Calculated properties

## gas-phase reaction Ru(EtCp)(dmpd) + C6H5OH → Ru(OC6H5)(EtCp) + Hdmpd, second reactant: a molecular model of a phenolic hydroxyl; surface modeled: an oxidised carbon mask, or a resist; Hdmpd: 2,4-dimethyl-1,3-pentadiene, dmpd: 2,4-dimethylpentadienyl
ωB97X-D3(BJ) results
remark: the new group bends back onto the metal, which a surface may not allow
Ru-O distance (new bond in the first product): 2.03 Å
Ru-O Mayer bond order (new bond in the first product): 0.56
Hirshfeld charge on the Ru in the first product: 0.33 e

## gaseous RuO
PBE0-D3(BJ) results
remark: spin-orbit coupling is treated only roughly
Ru-O distance (centre to ligand): 1.693 Å
intrinsic atomic orbital charge on the central Ru: 0.60 e
Bader charge on the central Ru: 0.71 e